| Formula | Space group | System | Method | Remark | Result |
|---|---|---|---|---|---|
| SiGe etching by aqueous OH⁻ plus N(CH<sub>3</sub>)<sub>4</sub>⁺ (cluster GeH(SiH<sub>3</sub>)(OH)-SiH<sub>3</sub>, Ge-Si bond broken) | - | microsolvated by 3 additional H2O, c(preassociated etchant) = 1 mol/L, direct path without an adduct | ωB97M-V/SMD//B3LYP-D4 | this method missed its lab check; ωB97M-V's barriers for Ge and SiGe are far above those from measured etch rates | ΔE‡_elec(gas) contribution to ΔG‡ (25 °C) -26.4 kJ mol⁻¹; implicit-solvent correction to the activation free energy at 25 °C 56.8 kJ mol⁻¹; ΔZPVE term in ΔG‡ (25 °C) -4.0 kJ mol⁻¹; thermal enthalpy part of the Gibbs energy barrier at 25 °C 0.8 kJ mol⁻¹; entropic barrier −TΔS‡ at 25 °C 53.4 kJ mol⁻¹ |
| a Si dangling bond (backed by three C) with P in place of the Si near the interface of nitrided SiO2 on the polar faces of 4H-SiC | - | 0.7 Å into the 4H-SiC from interface 1, the Si face, (0001), of 4H-SiC against nitrided SiO2 | HSE06 | one site in one model; not checked against measurements | passivation reaction energy (negative if exothermic) exchanging atoms with black P and Si (Fermi level at mid-gap of 4H-SiC) -0.26 eV |
| β-silicon nitride | #176 | C-vacancy pair (C<sub>Si</sub>–Vac<sub>N</sub>), N sublattice position coordinated by 3 Si atoms, mean separation 1.73 Å, total spin magnetization 0 μB (charge state +1), 1 μB (charge state 0) | DD-r2SCAN | such barriers missed their lab check, and real ones can be far lower | height of the crossing point above the initial-state minimum in the configuration coordinate diagram, hole capture at q = 0 1.30 eV; Marcus barrier for hole capture in charge state 0 1.35 eV |
| amorphous oxide of Ga and Zn in the atomic ratio 5:1 | - | O atom (neighbours Ga at 1.91 Å (which has 4 O), Ga at 1.93 Å (4 O), Ga at 2.00 Å (4 O); 2.1 Å from the defect) at an O vacancy (charge +2; the missing O was bonded to 3 Ga; nearest metals Ga at 1.9 Å, Ga at 2.8 Å, Ga at 2.9 Å, Ga at 3.1 Å and Ga at 3.6 Å) | HSE06 on r2SCAN geometries | such values missed their lab check; a learned potential made the glass; includes a lasting rearrangement of the glass | ¹⁷O NMR quadrupolar coupling parameter C_Q 7.54 MHz; electric field gradient asymmetry parameter 0.20 |